* SrCa3Ge4O12 [Pm]: HSE06 calculated band gap 3.5 eV
* V2CrIr9 [P4/mmm]: PBEsol+DMFT calculated band gap 0.0 eV
* FeBi2 [I4/mcm], uudd state: GGA-PBEsol calculated band gap 0.0 eV
* C4H6N4O3Se2 [P-1], -0.8% biaxial strain in the (100) plane: HSE06+D3(BJ) calculated band gap 4.2 eV
* BaAl2Mn2O8 [P-3]: HSE06 calculated band gap 2.4 eV
* BaCu2O2 [I41/amd], +3% biaxial strain in the (110) plane: HSE06 calculated band gap 2.9 eV
* Nb6AgPd3 [Amm2]: HSEsol+SOC calculated band gap 0.0 eV
* AgBGeSe4 [I-4]: DD-RSH-CAM calculated band gap 2.5 eV
* Zn3P2O8 [P-1]: r²SCAN+D4 calculated band gap 4.0 eV
* Cu2GeTe3 [Cm], atomic ordering with Cm symmetry: GGA-PBEsol calculated band gap 0.0 eV
* Nb5Ni [Cmmm], +2% uniaxial strain along [001]: SOGGA calculated band gap 0.0 eV
* guanajuatite (Bi2Se3), ε_biax = +0.75% in the (001) plane: HSE06 calculated band gap 1.5 eV [experiment: unstrained Bi2Se3 (tetradymite type, R-3m): band gap = 0.28 eV]